DFT results

formula  symmetry  system  theory  surface energy [J/m²]
Ba$_3$CaMg  Cmcm, no. 63  (001) slab, d$_{slab}$ = 9.3 Å  r²SCAN+SOC  0.35